First-principles data

formula  symmetry  system  method  remark  result
HfO2  Pca21  vacancy of Hf, net spin 0 μB at charge 0 and 1 μB at charge -1  DFT (r2SCAN)  the same atoms are lower as another defect; a lower electronic state was found; the carrier changes its orbital on the way; one vibration describes it poorly; such barriers missed their lab check, and real ones can be far lower  classical thermal barrier for hole capture from the 1D configuration-coordinate model, starting charge state -1 0.39 eV
amorphous In-Ga-Zn oxide (In:Ga:Zn = 1:2:1)  -  O atom (bonded to 1 In and 2 Ga; 2.96 Å from the defect) at an O vacancy (charge +2; the missing O was bonded to 1 In and 2 Ga; nearest metals In at 1.8 Å, Ga at 2.1 Å, Ga at 2.9 Å, Zn at 3.2 Å and Ga at 3.3 Å)  LAK on r2SCAN geometries  such values missed their lab check; a learned potential made the glass  C_Q(¹⁷O) 4.77 MHz
the aqueous reaction CH3COOH + Si(OH)4 → Si(OH)3(OC(O)(CH3)) + H2O  -  undissociated molecules at 1 mol/L in pure water, no explicit solvent  PBE0-D3(BJ)/SMD//B3LYP-D4  checked against only a few measurements  reaction free energy at 25 °C 24.9 kJ/mol
H2 adsorbed on Ru(0001) precovered with 7.9 O per nm²  -  1.02 nm² cell  r2SCAN+rVV10//rev-vdW-DF2  the same calculation in rev-vdW-DF2 missed its lab check on clean surfaces; it may split as it lands  ΔE_ads relative to the clean surface (positive = weaker adsorption) 0.24 eV
B2 AuMg  -  -  DFT (r2SCAN)  not checked against measurements  combined area of the spin-up and spin-down Fermi surfaces 34.8 Å⁻²; mean Fermi velocity v_F 14.6 ×10⁵ m/s; N(E_F) 0.265 states/(eV atom)
beta-Si3N4  P63/m, #176  substitutional phosphorus on the nitrogen site, at the N site with 3 Si neighbors (average distance 1.74 Å), spin moment 1 μB in the +1 charge state and 0 μB in the 0 charge state, with the +1 charge state in a metastable structure  hybrid DFT (HSE06)  one charge is never the lowest (negative U)  total mass-weighted distortion ΔQ (+1/0) 4.37 amu^½ Å; largest shift in atomic position between the relaxed +1 and 0 charge states 0.70 angstrom
W(110) without adsorbates  -  one impact of a neutral 5 eV H atom, at normal incidence, aiming point 0.1 Å from the highest W atom, line of incidence 0.10 Å from surface W and 1.48 Å from W at a depth of 2.1 Å, substrate at 0 K, depths relative to the highest substrate atom, positive into the substrate  r2SCAN molecular dynamics  one trajectory, not a mean; leaves out the loss to the electrons, which may be larger  substrate kinetic energy E_k at 0.3 fs 0.00 eV; substrate kinetic energy E_k at 2.2 fs 0.00 eV; substrate kinetic energy E_k at 3.9 fs 0.00 eV; substrate kinetic energy E_k at 5.9 fs 0.02 eV; substrate kinetic energy E_k at 6.8 fs 0.08 eV; substrate kinetic energy E_k at 8.7 fs 0.11 eV
non-crystalline In–Ga–Zn oxide with [In]:[Ga]:[Zn] = 3:1:1  -  Zn atom (bonded to 4 O; 3.79 Å from the defect) at an O vacancy (charge 0; the missing O was bonded to 3 In and 1 Ga; nearest metals Ga at 1.6 Å, In at 1.8 Å, In at 2.4 Å, In at 2.7 Å and In at 3.4 Å)  LAK on r2SCAN geometries  such values missed their lab check; a learned potential made the glass  zinc-67 quadrupolar coupling C_Q -31.1 MHz
bare bixbyite In2O3(111)  -  surface In atom (bonded to 5 O, and to Cl of the adsorbate; 1.0 Å below the adsorbate-free surface's top heavy atom; one of 2 alike) beside reacted SiMe3Cl (split into C3H9Si (on O) and Cl (on In)), coverage 0.56 per nm²  r2SCAN ΔSCF on r2SCAN+rVV10 geometries  its lab check passed, but had no case like this; its calibration, in a metal, may not carry over; other products may be lower  In 3d5/2 XPS binding energy referred to the vacuum level of the surface before adsorption and calibrated to a single measured peak 449.58 eV
otherwise hydrogen-terminated Si(110) surface  -  band of the antisymmetric Si-H stretch of SiH3 bonded to Ge (one mode per cell) at the reacting site before the step SiH3* → SiH* + H2(g) (at two bonded surface atoms (Ge-SiH3 and Ge-H)), 1.3 nm² surface cell  r2SCAN+rVV10  -  average bond length for the stretching mode 1.486 angstrom; bond-parallel Cartesian force constant k_∥ between the two bonded atoms 16.5 eV/Å²
O-vacancy defect in low-density a-InGaZnO4 (4.75 g cm⁻³)  -  site mean  DD-PBE0  a learned potential made the glass; not checked against measurements  lowest one-hop vacancy diffusion barrier, q = +2 0.70 eV
4H-SiC  P63mc, #186  titanium at an interstitial site, 4H polytype, charge +1, spin 3/2, about C3v symmetry, nucleus: Ti with 6 C at 2.12 to 2.34 Å and 6 Si at 2.22 to 2.47 Å, part of the defect and with the most spin  r2SCAN on HSE06 geometries  -  net unpaired spin inside the atomic Voronoi polyhedron 1.482 electrons
supported Ru4 cluster on CH3-modified SiO2(101) (α-cristobalite phase, Si-CH3 density 4.9 nm⁻²)  -  lowest-energy structure found, unreacted with the surface  rev-vdW-DF2  the same calculation in r2SCAN+rVV10 missed its lab check; rests on an intact structure that is metastable against reacting with the surface  energy per atom to break the cluster up completely into isolated adatoms on the surface 2.60 eV; dissociation energy for loss of one atom as an isolated adatom 4.32 eV; ΔE per atom relative to bulk metal 3.64 eV; cohesive energy per atom of the adsorbed cluster, including its bonding to the surface, vs. free atoms (positive = bound) 3.52 eV; splitting energy into 2-atom + 2-atom adsorbed clusters 5.26 eV
gas-phase dissociative electron attachment e⁻ + SiF2(NMe2) → SiF2 + NMe2⁻  -  -  CCSD(T)//ωB97X-D3(BJ)  not checked against measurements  thermodynamic threshold energy at 0 K 1.55 eV
organosilicate glass (SiCOH) with two methyl groups to three Si (modelled as Si27C18O45H54)  -  one Kr atom, at one cell's bottleneck, centred 1.68 Å from the nearest atom of the undisturbed glass, closest contact Kr to H 2.74 Å  r2SCAN+rVV10  the glass is a bond-switching model  hopping distance for the barrier crossing 6.9 angstrom; Δr_max of the glass atoms (initial to final state of the jump) 2.2 angstrom; single-jump E_a from the less stable side (coarser settings) 0.49 eV; energy barrier for that single jump from its lower-energy side at coarser settings 0.62 eV
C_3≡Si• defect near the interface of SiO2 on the polar faces of 4H-SiC  -  0.8 Å inside 4H-SiC from interface 1, SiO2/4H-SiC on the (0001) Si face  hybrid DFT (HSE06)  one site in one model  M_tot (spin) for charge state +1 0.00 μB; nearest-neighbour distance of the Si atom (Si–C), q = +1 1.813 angstrom; net atomic charge on the Si atom from IAO population analysis, charge state +1 1.18 e